First-principles data

At the r²SCAN level, a (10-10) slab of TaN (~8 Å thick, outermost Ta replaced by W) shows a calculated energy band gap of 0.00 eV.